crystal, space group, system, functional, remark, bulk elastic modulus [GPa]
Lu3Rh2Pt, #123, -, DFT-r2SCAN, -, 134
Co5CuP, #123, -, SevenNet-l3i5 (machine-learned potential), -, 152
YPd2Al3, P6/mmm, -, DFT-r2SCAN, -, 124
MgTiFe4, #216, -, r2SCAN+rVV10, doubtful, 108
Li2SnO3, Cmc21, -, MACE-MPA-0 (machine-learned potential), -, 54
Ba4Se3, #12, lattice fixed to that of Sr4Se3, DFT-PBEsol, -, 43
Ti6CrMn5, #65, -, DFT-r2SCAN, doubtful, 80
NiSiP2, #115, -, GAM, -, 109
Zr3MoCN3, #123, -, MACE-MPA-0 (machine-learned potential), -, 287
Fe3CoPdMn, #156, -, PET-OMat-S (machine-learned potential), -, 128
Rh2Pt2Cu3, C2/m, -, PET-OMat-S (machine-learned potential), -, 190
LaLuMn2Al6, Fm-3m, -, DFT-r2SCAN, -, 93
YbNbO4, #141, -, DFT-PBEsol, -, 147
Zr6CrSb2, P-62m, -, PET-OMat-S (machine-learned potential), -, 103
VReFe4, #216, -, DFT-PBEsol, -, 283
NpB2, #191, -, PET-OMat-S (machine-learned potential), -, 199
ordered Ta0.5Nb0.5W3, #65, -, DFT-HSE06, -, 296
Na2SnI4, #65, -, DFT (LDA), -, 16
Bi4GeSe3, P2/c, -, SevenNet-0 (machine-learned potential), doubtful: it relaxed to a cell whose proportions differ from the given one's by over 8%, 51
Li7Pt2, P-31m, -, DFT-PBEsol, -, 39
Ta7Pd, #200, -, DFT-r2SCAN, -, 212
CrMn2Cu, #225, -, PET-OMat-S (machine-learned potential), doubtful: the cell is unstable against strain in DFT, 79
SnTiBr6, #12, lattice fixed to that of SnZrBr6, r2SCAN+D3(BJ), -, 12
ordered HgSn0.5Si0.5As2, #121, -, PET-OMat-S (machine-learned potential), -, 53
Cr4Sn, #87, -, DFT-r2SCAN, -, 222
In4Co, #72, -, DFT-PBEsol, -, 64
Nb2Mn3Au, #194, -, PET-OMat-S (machine-learned potential), -, 179
TaCu4Al3, #123, -, DFT-HSE06, -, 140
Mn2CoPd3, #65, -, SevenNet-l3i5 (machine-learned potential), -, 117
HfZr7C4As, #160, -, DFT-r2SCAN, -, 130
V7Ge, I4/mmm, -, PET-OMat-S (machine-learned potential), -, 172
Co3CuNi4, #123, -, SevenNet-0 (machine-learned potential), -, 194